formula	case	theory	remark	quadrupole coupling C_Q of ¹¹⁵In [MHz]	field-gradient asymmetry η
amorphous In-Ga oxide (In:Ga = 1:1)	In atom (neighbours O at 2.06, 2.10, 2.16 and 2.21 Å; H at 1.80 Å; nearest metal Ga at 3.14 Å; 1.8 Å from the defect) at an O vacancy holding two H (charge 0; as two H on metals; the missing O was bonded to 3 In and 1 Ga; nearest metals In at 1.9 Å, In at 2.1 Å, Ga at 2.4 Å, In at 2.5 Å and In at 3.9 Å)	LAK on r2SCAN geometries	such values missed their lab check, which had only other elements; a learned potential made the glass	-178	0.57